DFT results

crystal	symmetry	method	average nearest-neighbor distance at the 3-coordinate Li site [Å]
K1 Li2 O3 P1 S1	Cm, monoclinic	DFT (r2SCAN)	2.178